Simulation summary

BSe (R-3m)
functional: PET-OMAD-S+D3(BJ) (machine-learned potential)
volume: 15.1 Å³/atom

barium strontium silicide BaSrSi (F-43m)
functional: PET-OMat-S (machine-learned potential)
volume: 40.1 Å³/atom

calcium ruthenium rhodium arsenide CaRuRhAs2 (I-4m2)
functional: r2SCAN
formation energy per atom: -0.81 eV atom⁻¹

Mg2Cd3S3Te2 (R3m), +1.6% uniaxial strain along [11-20]
functional: r2SCAN
remark: without LO-TO splitting
highest phonon wavenumber at q = 0 (without LO–TO splitting): 367 cm^-1

CsRbKSb (F-43m)
functional: PET-MAD-S 1.6+D3(BJ) (machine-learned potential)
remark: without LO-TO splitting
highest phonon wavenumber at q = 0 (without LO–TO splitting): 109 cm^-1

hafnium zirconium tantalum nitride HfZrTa2N4 (Pmm2)
functional: PBEsol
lowest Γ-point phonon frequency excluding acoustic modes (imaginary reported as negative): 124.0 cm^-1
λ: 0.359
electronic mean free path ℓ at room temperature: 7.608 nm

TaNb2Au6In3 (Cmmm)
functional: HISS
calculated electronic band gap: 0.00 eV

BaLi2HfSe3S (Cm)
functional: HSE06
remark: doubtful: it includes the strain energy of another functional's geometry
formation energy per atom: -1.66 eV atom⁻¹

inverse Heusler Fe2NiSi
functional: vdW-DF
formation energy per atom: -0.20 eV atom⁻¹

lanthanum yttrium scandium oxide La2YScO6 (P1)
functional: LDA
remark: doubtful
orientationally averaged effective hole mass (harmonic average): 3.411 m_0

Sc3Te2Se (P-3m1), -4.5% uniaxial strain along [0001]
functional: vdW-DF3-opt2
remark: without LO-TO splitting
highest phonon wavenumber at q = 0 (without LO–TO splitting): 236 cm^-1

Pd2GeSi (Pmc2_1)
functional: r2SCAN
average DOS within approximately ±0.2 eV of the Fermi level: 0.230 states/eV per atom

cadmium mercury telluride CdHg2Te3 (Cmc2_1)
functional: HLE17
remark: doubtful: the gap is so narrow that the bands may be inverted
m_e*: 0.03 m_0

CdPtNiPb (F-43m)
functional: r2SCAN
D_calc: 13.56 g/cc
nearest-neighbor distance averaged over all atoms: 2.836 Å
lattice constant a: 6.548 Å
mean distance between the platinum site and the 8 closest atoms: 2.836 Å

MnP-type ZrTe (Pnma)
functional: PBEsol
average DOS within approximately ±0.4 eV of the Fermi level: 0.479 states/eV per atom

indium sulfide In2S3 (R-3c), +1.5% shear strain between [0001] and [1-100]
functional: r2SCAN
lowest Γ-point phonon frequency excluding acoustic modes (imaginary reported as negative): 64.81 cm^-1

α-NbPd3, +3.6% shear strain between [110] and [001]
functional: r2SCAN
lowest Γ-point phonon frequency excluding acoustic modes (imaginary reported as negative): 140.4 cm^-1

Al5P2As2Bi (R3m), -0.5% biaxial strain in the (0001) plane
functional: HSE06
remark: doubtful
calculated electronic band gap: 0.21 eV

BSi2As (I-42d), +1.5% biaxial strain in the (001) plane
functional: r2SCAN
energy relative to the unstrained structure: 5.226 meV/atom
⟨σ_∥⟩ (tension positive): 3.381 GPa

niobium vanadium carbide NbV3C4 (Pmm2)
functional: PET-OMat-S (machine-learned potential)
formation energy per atom: 0.09 eV atom⁻¹

C (Fd-3m), +3.38% shear strain between [001] and [110]
functional: AIREBO (force field)
energy relative to the unstrained structure: 15.07 meV/atom
shear stress σ_s: 25.30 GPa

K2BeGeTe4 (I-4), +3% biaxial strain in the (001) plane, other dimensions held
functional: DD-r2SCANH
calculated electronic band gap: 1.88 eV

MgCd2SeSTe (Cm), +3% biaxial strain in the (001) plane
functional: HSE06
lattice constant a: 14.80 Å
b: 4.479 Å
lattice parameter c: 5.916 Å
D_calc: 4.566 g/cc
nearest-neighbor distance averaged over all atoms: 2.589 Å
shortest bond length from Mg to its first coordination sphere: 2.478 Å

rubidium barium cadmium oxide Rb2BaCd2O4 (C2/m), on the lattice of Cs2BaCd2O4
functional: MS1
calculated smallest valence-to-conduction band gap at the same k-point: 1.782 eV